1. the reaction RuCl* + H* → Ru* + HCl* on Al/Ru-terminated RuAl(110): RPBE//rev-vdW-DF2 (remark: this method puts whole depositions too far uphill) reaction energy (each species adsorbed separately) 1.99 eV
2. clean ZrN(100) surface with an adsorbed Nb_6 cluster, energetically preferred 3D or upright adsorption geometry: r2SCAN+rVV10 (remark: the program warned about an electronic state) shortest Nb-Nb distance within the cluster 2.45 Å, shortest distance to a surface N atom 2.05 Å, net Bader charge on the cluster 0.09 e, net Hirshfeld spin moment on the cluster 2.6 μB, adhesion energy against the free cluster frozen in this shape (positive if bound) 17.44 eV
3. Al3Ni2 [P-3m1], P_i diffusion, at the energy minimum P displaces one Al atom and sits on its lattice site: RPBE on rescaled r2SCAN geometries (remark: not checked against measurements) migration barrier for diffusion in three dimensions (without zero-point energy) 2.42 eV, migration barrier for diffusion in three dimensions (with zero-point energy from r2SCAN) 2.40 eV
4. In-Ga-Zn oxide (amorphous, 1:3:6 metal atomic ratio), O atom (bonded to 2 Ga and 1 Zn; 2.79 Å from the defect) at interstitial H (charge -1; as a hydroxyl; nearest metals Zn at 2.5 Å, Ga at 2.5 Å, Zn at 2.5 Å, Ga at 2.7 Å and Zn at 3.0 Å): r2SCAN (remark: such values missed their lab check; a learned potential made the glass; metals trap two of the electrons, and in HSE06 such forms are almost never as stable as charge +1; includes a lasting rearrangement of the glass) quadrupole coupling C_Q of ¹⁷O 3.97 MHz, field-gradient asymmetry η 0.81